DFT results

Q: What does r2SCAN give for padmaite (BiPdSe)?
A: The share of sunlight that a flat surface absorbs is 46 % and the transmittance of daylight through a film 200 nm thick is 0.0 %.